First-principles data

a-InGaZnO₄, O atom (bonded to 3 In; 2.67 Å from the defect) at an O vacancy holding one H (charge +1; as H on metal; the missing O was bonded to 1 In, 1 Ga and 2 Zn; nearest metals Ga at 2.0 Å, Zn at 2.2 Å, Zn at 2.4 Å, In at 3.0 Å and Ga at 3.1 Å) / r2SCAN (remark: such values missed their lab check; a learned potential made the glass) / quadrupole coupling C_Q of ¹⁷O 4.87 MHz / field-gradient asymmetry η 0.53
amorphous In-Zn oxide (In:Zn = 1:1), O atom (bonded to 2 In and 1 Zn; 2.87 Å from the defect) at an O vacancy (charge 0; the missing O was bonded to 4 In; nearest metals In at 1.7 Å, In at 2.2 Å, In at 2.3 Å, In at 2.6 Å and Zn at 3.1 Å) / LAK on r²SCAN geometries (remark: such values missed their lab check; a learned potential made the glass; includes a lasting rearrangement of the glass) / quadrupole coupling C_Q of ¹⁷O 4.49 MHz
amorphous oxide of In and Zn in the atomic ratio 1:3, O atom (bonded to 4 Zn at 1.92 to 2.15 Å), non-defective cell, melt-quench realization 3 / LAK on r²SCAN geometries (remark: such values missed their lab check; a learned potential made the glass) / quadrupole coupling C_Q of ¹⁷O 3.00 MHz